Computed values

According to r²SCAN on HSE06 geometries, In on Hf's site next to Nb on Hf's site in monoclinic HfO2 [P21/c] (charge +1, spin 1/2, about C1 symmetry, nucleus: O with 3 Hf at 2.04 to 2.19 Å, 2.71 Å from the atom with the most spin) has an integrated spin magnetization in the atom's Voronoi volume of 0.077 electrons. At the PBEsol on HSE06 geometries level, the complex formed by silicon-site aluminum and silicon-site beryllium (AlSi–BeSi) in 4H-SiC (4H polytype, charge 0, spin 1/2, on the hexagonal site of Si and the quasi-cubic site of Si, about Cs symmetry, nucleus: C with 1 Be at 1.80 Å and 3 Si at 1.87 to 1.89 Å, 3.16 Å from the atom with the most spin) (remark: the ground state is unsure; a mean over unlike nuclei or directions; may be spin-contaminated) shows an integrated spin magnetization in the atom's Voronoi volume of 0.040 electrons. At the HSE06 hybrid DFT level, the complex formed by a substitutional gold impurity and a substitutional selenium impurity (AuSi–SeSi) in c-Si (charge 0, spin 1/2, about Cs symmetry, nucleus: Si with 3 Si at 2.32 to 2.33 Å and 1 Au at 2.35 Å, 2.35 Å from the atom with the most spin) (remark: sensitive to the k-mesh) shows an integrated spin magnetization in the atom's Voronoi volume of 0.011 electrons, an integrated s spin density inside the atomic PAW sphere of -0.003 electrons, a p-projected spin magnetization within the atom's PAW sphere of -0.004 electrons and a d contribution to the site's PAW-sphere spin magnetisation of 0.005 electrons.